Simulation summary

With r2SCAN, we obtain for P substituting for N (next to 2 Fe) in Ca2FeN2 (C2/m) (1 in 12) (remark: not the ground state; doubtful: the run may have ended in a false, metastable or unconverged electronic or spin state) an electronic DOS in a window of about ±0.4 eV centered on the Fermi energy of 0.247 states/eV per atom, a spin polarization near EF of -31.32 %, a total spin moment ms of the cell of 12.65 μ_B and a max. atomic spin moment ms of 1.967 μ_B. With r²SCAN+rVV10, we obtain for Ca substituting for Ti in C54 TiSi2 (Fddd) (1 in 12) an electronic DOS in a window of about ±0.4 eV centered on the Fermi energy of 0.384 states/eV per atom. Calculations on a neutral native Zn interstitial (Zn_i) in La5Zn3 (P4/mmm, no. 123) (supercell of 32 atoms) with r2SCAN yield a largest displacement of a host atom of 0.864 Å. Calculations on Pt3B2 (R-3c, no. 167) with r2SCAN yield a lattice parameter along the a axis of 5.911 Å, a unit-cell edge length c of 12.18 Å, a ρ_calc of 16.41 g/cm^3, a nearest-neighbor distance averaged over all atoms of 2.160 Å and a Pt–neighbour distance averaged over the 4 closest atoms of 2.213 Å. Calculations on a neutral Al antisite on the B site (AlB) (site 2 of 2) in AlB4N5 (Imm2, no. 44) (supercell of 50 atoms) with mBEEF yield a calculated largest eigenvalue gap in the neighborhood of the Fermi level of 3.960 eV and a calculated E_LUMO − E_HOMO of 3.960 eV. With PET-MAD-S 1.6 (machine-learned potential), we obtain for K4AsP3H4 (P1) a transverse wave speed cT in a polycrystalline solid of 1.686 km s⁻¹ and a ΘD (elastic) of 189.3 K. With HSE06, we obtain for W on the Ti site (WTi) in ilmenite nickel(II) titanate (1-in-8 replacement) (remark: not the ground state; doubtful: it includes the strain energy of another functional's geometry) a substitution energy of 5.17 eV. With LDA, we obtain for the (10-10) surface of Cs2CaCdI6 (P-3m1) (14.3 Å film) (remark: doubtful: it includes the strain energy of another functional's geometry) a surface energy σ of 0.11 J m⁻². With r2SCAN, we obtain for Mo on the Hf site (MoHf) in HfMn (Fd-3m, no. 227) (1-in-12 replacement) (remark: doubtful) an electronic DOS in a window of about ±0.4 eV centered on the Fermi energy of 0.858 states/eV per atom, a spin polarization near EF of 2.65 %, a total spin moment ms of the cell of 6.257 μ_B and a max. atomic spin moment ms of 3.263 μ_B. With HSE06, we obtain for VMo (P4/nmm, no. 129) an electronic DOS in a window of about ±0.2 eV centered on the Fermi energy of 0.622 states/eV per atom and an average vF of 6.673 10⁵ m/s. Calculations on a (110)-oriented calcium pyroniobate surface (C2/m, no. 12) (10.9 Å thick) with vdW-DF3-opt1 yield a CBM depth below vacuum of 2.81 eV. With r2SCAN, we obtain for Sc7Rh2Se2 (Imm2, no. 44) a lattice parameter along the a axis of 3.658 Å, a unit-cell edge length b of 14.12 Å, a unit-cell edge length c of 8.631 Å, a ρ_calc of 5.056 g/cm^3, a nearest-neighbor distance averaged over all atoms of 2.703 Å and a minimum nearest-neighbour distance of 2.599 Å. Calculations on a (100)-oriented Sr4Sb2O surface (I4mm, no. 107) (9.9 Å thick) with HSE06 yield a CBM depth below vacuum of 2.19 eV. Calculations on SnTi2Se6 (P-31m, no. 162) with LDA yield an electronic DOS in a window of about ±0.4 eV centered on the Fermi energy of 0.408 states/eV per atom. With mBEEF, we obtain for a neutral Sc monovacancy (VSc) (next to 1 As, 2 Bi and 3 Se) in Sc4BiAsSe2 (P2/m, no. 10) (supercell of 32 atoms) an electronic DOS in a window of about ±0.4 eV centered on the Fermi energy of 0.380 states/eV per atom. Calculations on Mn on the Nb site (MnNb) (5-fold site) in gamma-Nb4N3 (1-in-20 replacement) with r2SCAN yield an electronic DOS in a window of about ±0.4 eV centered on the Fermi energy of 0.391 states/eV per atom, a spin polarization near EF of 1.21 %, a total spin moment ms of the cell of 3.79 μ_B and a max. atomic spin moment ms of 3.887 μ_B.